First-principles data

## Mo(110) bearing 0.5 ML O at threefold hollow sites in a (2×1) arrangement, band of the rock of NH2 bonded to two Mo (mixed with the twist of NH2 bonded to two Mo; the lower in wavenumber of 2 such; one mode per cell) at the reacting site after the step NH3 → NH2* + H* (NH3 dissociates at a bond to H), 1.1 nm² cell
rev-vdW-DF2 results
remark: such values missed their lab check in r2SCAN+rVV10; the product may have lower forms
ν̃_harm: 656 cm⁻¹

## (110) face of Si with one Si–H bond per top-layer atom, ordered monolayer of the alkene C6H12 (Si-H* + R-CH=CH2 → Si-CH2CH2R*, R = butyl), 4.79 molecules per nm², 2 per cell
rev-vdW-DF2 results
remark: this kind of calculation missed its lab check; such tilts were far too large
average inclination of the tails to the substrate normal: 11 °

## amorphous In-Ga oxide (In:Ga = 1:2), Ga atom (neighbours O at 1.79, 1.83, 1.84 and 1.89 Å; nearest metal Ga at 2.96 Å), defect-free, quenched sample 7
r2SCAN meta-GGA results
remark: not checked against measurements; a learned potential made the glass
Ga 1s binding energy shift in the initial-state approximation, relative to the Ga mean in the pristine film: -0.35 eV

## In-Zn-O in the amorphous phase (In:Zn at. ratio 2:1), Zn atom (bonded to 4 O at 1.94 to 2.00 Å), defect-free, quenched sample 7
r2SCAN with semicore states results
remark: such values missed their lab check; a learned potential made the glass; the sign means little, as η is near 1
⁶⁷Zn quadrupolar coupling constant C_Q: 16.0 MHz